First-principles data

Formula, Space group, System, Theory, Remark, Result
bare Ru(0001) slab, -, "reaction Ru(EtCp)(NC4H4) → Ru(EtCp)* + NC4H4* (Ru(EtCp)(NC4H4) = (ethylcyclopentadienyl)(pyrrolyl)ruthenium) at a full inhibitor layer of butanethiol (bound by BuSH → C4H9S* + ½ H2; 5.7 per nm²), surface cell area 1.57 nm²", optB88-vdW//r²SCAN+rVV10, "not checked against measurements; from a constrained structure, not a true saddle; the inhibitors move aside, over an unknown barrier", "ΔE_TS (vs. separated reactants) 5.49 eV; activation energy from the adsorbed state 6.17 eV; ΔE‡ shift of the TS level by the inhibitor (inhibited − uninhibited, best site on each) 8.63 eV"
gaseous Mg(EtCp)2, -, name: bis(ethylcyclopentadienyl)magnesium, ωB97M-V//ωB97X-D3(BJ), -, C(2p) character of the hole left by vertical ionisation 95 %; √⟨r²⟩ of the orbital emptied upon vertical ionization 2.6 angstrom
scission of surface-bound CCHCHCHC into surface-bound CHCHCHC and a carbon adatom on the Al/Sc termination of Al3Sc(111), -, -, harmonic transition-state theory on rev-vdW-DF2, this method missed its lab check on barriers; an adsorbed atom has sunk below the surface, "lg(k_rev/s⁻¹) at 300 °C, site-normalised, unit coverages -1.5"
"copper (100) (clean starting surface, added chlorine coverage 3.9 nm⁻²)", -, "recoil ejection of Cl from the surface, 1.01 nm² slab at 0 K, outermost Cl with 4 bonds to substrate Cu, launched at 3.758 eV along the outward normal, single run", r²SCAN molecular dynamics, the fragment may still share charge with the slab where its flight was stopped, outward normal displacement of Cl at t = 13.26 fs 0.58 angstrom; outward normal displacement of Cl at t = 24.61 fs 1.03 angstrom; outward normal displacement of Cl at t = 40.57 fs 1.56 angstrom; outward normal displacement of Cl at t = 60.02 fs 2.09 angstrom; outward normal displacement of Cl at t = 79.22 fs 2.53 angstrom
"freestanding (111) film of orthorhombic TiO2 (brookite, space group Pbca) with a thickness of 3 cation layers", -, "indexing cell: 9.2 × 5.4 × 5.1 Å, adsorbates: none", one-shot HSE06 on r²SCAN+rVV10 orbitals and geometries, not checked against measurements; the k-mesh can miss a band edge, two-surface average ionization energy (IE) 8.30 eV
self-trapped holes (a peroxide at charge +2) in amorphous In-Ga-Zn oxide (In:Ga:Zn = 4:2:3), -, "on atoms within a few Å of an O site at the top of the valence band, originally bonded to Zn at 1.93 Å, Zn at 2.02 Å, In at 2.06 Å", HISS, "a learned potential made the glass; not checked against measurements, and a related check on crystals missed; one site in one model", charge-state transition level (0/+2) under the CBM 1.94 eV; charge-state transition level (0/+2) referenced to the VBM 1.24 eV
aqueous acid attack by H3O⁺ on cluster-modeled GaAs (GaCl2(H2O)-AsH2) with hydrolytic Ga-As bond rupture, -, "3 additional explicit water molecules, 1 M etchant, hydrolysis", LC-ωPBE-D3(BJ)/SMD//B3LYP-D4, this method missed its lab check; includes the metal's uptake of water; the metal may hold too few waters, "Gibbs free energy of association of the separated reactants into the reactant complex at 25 °C 26.5 kJ/mol; G(TS1) − G(separated reactants) for H transfer at 25 °C 51.1 kJ/mol; ΔG of INT relative to isolated reactants at 25 °C (bond uncleaved, no new non-water ligand on the metal) 13.1 kJ/mol; Gibbs free energy of the product complex relative to the separated reactants at 25 °C 11.8 kJ/mol"
bare Pt(111) slab, -, "inhibitor layer of butylphosphonic acid (bound by BuPO3H2 → PC4H10O3* + ½ H2), surface cell area 1.67 nm²", optB88-vdW//r²SCAN+rVV10, r2SCAN+rVV10 missed its lab check on layers' densities and losses, mean reaction energy of the molecules added between 3.6 and 4.2 per nm² -1.92 eV
bare Pnma-NiSi(010) (shortest cell edge along b), -, "C atom (bonded to 3 H and Zn, and to Ni of the surface) of intact adsorbed ZnMe2, adsorbate coverage of 0.89 per nm²", r²SCAN+rVV10, "the thin slab distorts; the surface is metastable, as it has a lower form; at best metastable, as a reacted form is lower", minimum C–H bond length 1.09 angstrom; max. C-H bond distance 1.10 angstrom; length of the C–Zn bond 2.08 angstrom; bond length between adsorbate C and surface Ni 2.23 angstrom; vertical offset Δz from the highest non-H atom of the pre-adsorption surface 2.4 angstrom
amorphous oxide of Ga and Zn in the atomic ratio 1:2, -, "O atom (bonded to 2 Ga and 2 Zn; 3.04 Å from the defect) at an O vacancy (charge 0; the missing O was bonded to 2 Ga and 2 Zn; nearest metals Ga at 1.6 Å, Ga at 1.7 Å, Zn at 2.6 Å, Zn at 2.8 Å and Zn at 3.3 Å)", HSE06 on r²SCAN geometries, such values missed their lab check; a learned potential made the glass; includes a lasting rearrangement of the glass, ¹⁷O quadrupolar coupling constant C_Q -2.72 MHz
amorphous InGaZnO4 of low density (5.53 g/cm³), -, "In atom (bonded to 4 O; 2.90 Å from the defect) at an O vacancy holding one H (charge +1; as H on metal; the missing O was bonded to 3 In and 1 Zn; nearest metals In at 1.8 Å, In at 2.5 Å, In at 2.8 Å, In at 2.9 Å and Zn at 3.0 Å)", LAK on r²SCAN geometries, "such values missed their lab check, which had only other elements; a learned potential made the glass", C_Q(¹¹⁵In) 186 MHz
180-degree domain wall lying in (110) in ferroelectric Pca21 Hf0.5Zr0.5O2, -, "with the tetragonal pattern kept and the polar layers in register, cations ordered in planes that alternate along a", HSE06 on r²SCAN+rVV10 geometries, not checked against measurements, "calculated band gap (of a single domain, on the supercell's k-mesh) 5.75 eV; calculated band gap (with the walls, on the supercell's k-mesh) 5.72 eV; ΔE_VBM relative to a single domain 0.05 eV; ΔE_c relative to a single domain 0.02 eV"
amorphous oxide of In and Zn in the atomic ratio 1:3, -, "Zn atom (bonded to 4 O; to 5 O without the defect; 2.11 Å from the defect) at an O vacancy holding two H (charge +2; as one H on metal and a hydroxyl; the missing O was bonded to 2 In and 2 Zn; nearest metals Zn at 1.8 Å, Zn at 2.3 Å, In at 2.5 Å, In at 2.6 Å and Zn at 2.8 Å)", HSE06 on r²SCAN geometries, such values missed their lab check; a learned potential made the glass, C_Q (e²qQ/h) of ⁶⁷Zn 36.4 MHz
periclase (magnesium oxide), -, "Ge_Mg defect, charge +2, atom: O with 1 Ge at 1.94 Å and 5 Mg at 2.14 to 2.33 Å, 1.9 Å from the defect", PBEsol ΔSCF on r²SCAN geometries, such values missed their lab check, O 1s core-level binding energy shift from the defect-free crystal 1.49 eV
"gas-phase dissociative ionization e⁻ + Mo(C4H6)(CO)4 → Mo(CO)4 + 1,3-C4H6⁺ + 2 e⁻", -, ligand: butadiene, PBE0-D3(BJ)//ωB97X-D3(BJ), not checked against measurements, thermodynamic threshold energy at 0 K 10.76 eV
a shorted capacitor of tetragonal (P4mm) BaTiO3 (001) between RuO2-ended SrRuO3(001) electrodes, -, "17 cation planes thick, ending in BaO, cubic perovskite SrRuO3 strained to fit the film, abrupt single-domain model, with Pb in place of all the outermost cations at its top interface", LDA on r²SCAN+rVV10 geometries, "not checked against measurements; sensitive to spin; a band edge may be pinned at the Fermi level; a band edge is near the Fermi level in r2SCAN+rVV10, so carriers may spill into the film; such voltages were far off in lab checks, mostly with the wrong sign", built-in bias from the top-minus-bottom electron barrier difference at zero electric displacement -0.06 V
gaseous WH2, -, name: tungsten dihydride, ωB97M-V without VV10//ωB97X-D3(BJ), -, molecular dipole moment 2.21 D
wurtzite AlN, P63mc, "Be on Al's site next to a vacancy of Al, net spin 0 μB at charge 0 and 1 μB at charge -1", r2SCAN meta-GGA, the spin is unsure; may be a broken-symmetry spin state; this method missed its lab check, charge-state transition level (-1/0) referenced to the VBM 0.90 eV; charge-state transition level (-1/0) under the CBM 4.01 eV
solid Zr(C5Me5)(C7H15N2)(Me)2 (C7H15N2 has SMILES CCN=C[N-]C(C)(C)C), -, "crystalline molecular solid, P21/c, 4 formula units per primitive unit cell, crystallographic disorder removed in the model", r²SCAN+rVV10//rev-vdW-DF2, the same calculation in rev-vdW-DF2 missed its lab check on differences between like compounds, "static energy of sublimation ΔE_sub, phonons and molecular vibrations excluded 137.9 kJ/mol; estimated sublimation enthalpy ΔH_sub at 298 K (static ΔE_sub − 2RT) 132.9 kJ/mol"
silicon-I, -, "(Zn_Si–V_Si) defect complex, charge -2, spin 1, about C3v symmetry, nucleus: Zn with 3 Si at 2.38 Å, part of the defect, 3.58 Å from the atom with the most spin", PBEsol on HSE06 geometries, -, quadrupole coupling constant of ⁶⁷Zn 49.6 MHz; atomic spin population (Voronoi partitioning) 0.029 electrons
neutral Cl atom interacting with a neutral Au atom in vacuum, -, lowest-energy electronic state found, scalar-relativistic r²SCAN, -, HOMO level at 0.3 Å separation -3.83 eV; HOMO level at 0.35 Å separation -3.55 eV; HOMO level at 0.4 Å separation -3.23 eV; HOMO level at 0.45 Å separation -3.01 eV; HOMO level at 0.5 Å separation -2.83 eV; HOMO level at 0.6 Å separation -2.73 eV
m-hafnium oxide, -, "Rh_Hf defect, net magnetization 3 μB (q = +2), 2 μB (q = +1)", HISS, the same atoms are lower as another defect; the spin is unsure; a lower electronic state was found; such values missed their lab check, "E(q = +2, R_eq of q = +1) − E(q = +2, R_eq of q = +2) 1.22 eV; HR factor, q = +2, starting at the q = +1 geometry 37; effective phonon frequency ħΩ for charge state +2 in the +2/+1 configuration coordinate diagram 28 meV; E(q = +1, R_eq of q = +2) − E(q = +1, R_eq of q = +1) 1.33 eV; HR factor, q = +1, starting at the q = +2 geometry 38; effective phonon frequency ħΩ for charge state +1 in the +2/+1 configuration coordinate diagram 30 meV"
"In single atom + V_Se(top) + V_Se(bottom), nearest pair, in free-standing 1T-HfSe2 monolayer", -, -, RPBE on r²SCAN+rVV10 geometries, the same calculation in r2SCAN+rVV10 missed its lab check; may not be converged; the empty opening is metastable, "transition-state energy relative to the isolated atom, for passage through the sheet -0.50 eV; E_TS for penetration vs. adatom on the pristine sheet 1.20 eV"
CH3CH2CH3 adsorbed on Si-terminated NbSi2(10-12), -, -, rev-vdW-DF2, -, change in zero-point energy upon adsorption 0.01 eV; Bader net charge Q_ads -0.04 e; work function change upon adsorption at one adsorbate per 1.53 nm² -0.07 eV; top harmonic vibrational frequency of the adsorbed species 2998 cm-1
"methylated a-SiO2 slab modeling SiOCH, bearing 2.8 Si-CH3 groups and 1.4 OH groups per nm²", -, "reaction C3H9Si* + H2 → C3H10Si + H* at a full inhibitor layer of (diethylamino)trimethylsilane (bound by SiMe3(NEt2) + H* → SiC3H9* + C4H11N; 0.7 per nm²), surface cell area 1.45 nm², p = 10 Pa", transition-state theory on r²SCAN+rVV10, this method missed its lab check on layers' densities and losses; one patch of a glass that a learned potential made; the slab may have a lower form, "log10 of the net turnover frequency in s⁻¹ at 150 °C, neglecting competing reactions -28.1; log10 of the net turnover frequency in s⁻¹ at 250 °C, neglecting competing reactions -22.2; log10 of the net turnover frequency in s⁻¹ at 350 °C, neglecting competing reactions -18.2; log10 of the net turnover frequency in s⁻¹ at 450 °C, neglecting competing reactions -15.3"
CH3C(C)CH3* + O* → CH3C(C)CH2* + OH* on W(110), -, -, RPBE//rev-vdW-DF2, not checked against measurements, "reaction energy relative to isolated adsorbed species, without coadsorbate interactions 0.76 eV"
TaSi2 (tantalum disilicide), No. 180, "gold diffusing by the vacancy mechanism, occupying the Si lattice site, associated with a missing Si atom", RPBE on r²SCAN geometries, the same calculation in r2SCAN missed its lab check, activation energy for diffusion with a frozen-in vacancy concentration 0.77 eV
PF3(ads) on CN-precovered Rh(111) with a CN areal density of 2.0 × 10^14 cm⁻², -, supercell area of 1.01 nm², optB88-vdW//rev-vdW-DF2, the same calculation in rev-vdW-DF2 missed its lab check on clean surfaces, adsorption energy (negative values indicate binding) -1.79 eV; ΔE_ads relative to the clean surface (positive = weaker adsorption) 0.02 eV
180° ferroelectric domain wall lying in the (11-20) plane of wurtzite Al0.750In0.250N, -, "armchair 180° wall, one random site decoration, 240 sites", r²SCAN+rVV10, -, a-axis lattice constant of the single-domain state 3.206 angstrom; c-axis lattice parameter (single domain) 5.170 angstrom
R-type MoS2 homobilayer switching from AbA BcB to AbA CaC stacking by interlayer sliding, -, "P_⊥ = 1 GPa, sites bottom → top, anions uppercase", rev-vdW-DF2, the same calculation in r2SCAN+rVV10 missed its lab check; sensitive to the choice of valence shells, shear DW width (FK model) 3.26 nm
bare Mo(110), -, "ordered monolayer of the alcohol C18H38O (R-OH → RO* + ½ H2, R = octadecyl), 4.77 molecules per nm², 1 per cell", rev-vdW-DF2, -, tail gauche bond count 0 per cell; average number of bonds formed with the substrate 3 per molecule; mean bond length between adsorbate O and surface Mo 2.21 angstrom
AlAs (aluminum arsenide), No. 216, "tensile loading in the [110] direction, uniaxial stress state", r2SCAN meta-GGA, -, lateral strain in the [001] direction at 15% elongation -8.1 %; lateral strain in the [001] direction at 17.5% elongation -9.6 %; lateral strain in the [001] direction at 20% elongation -11.2 %; lateral strain in the [001] direction at 22.5% elongation -12.9 %; lateral strain in the [001] direction at 25% elongation -14.6 %; lateral strain in the [001] direction at 27.5% elongation -16.9 %